Calculations on C10H10Br6CuN2 in P-1 with r2SCAN+rVV10 yield a μ_0M_s of 0.027 T. With r2SCAN+rVV10, we obtain for Cs$_{2}$NaGdI$_{6}$ in Fm-3m a μ_0M_s of 0.18 T. Calculations on MnFeGa in I4mm with r²SCAN yield a μ_0M_s of 1.75 T and an electron spin polarisation at ε$_{F}$ of -62 %. With r²SCAN, we obtain for Ni3S4 in Fd-3m a μ_0M_s of 0.028 T and an electron spin polarisation at ε$_{F}$ of 59 %. With r2SCAN+rVV10, we obtain for KBePuSe3 in P21/m a μ_0M_s of 0.35 T. Calculations on Sr$_{5}$Ca$_{3}$Mn$_{6}$Fe$_{2}$O$_{24}$ in Pm with r2SCAN+U yield a μ_0M_s of 0.37 T and an electron spin polarisation at ε$_{F}$ of 76 %. With r²SCAN, we obtain for K$_{4}$UPu$_{3}$O$_{12}$ in Immm a μ_0M_s of 0.37 T. With r2SCAN+U, we obtain for KCaPu$_{2}$Br$_{8}$ in P2/m a μ_0M_s of 0.29 T and an electron spin polarisation at ε$_{F}$ of 100 %.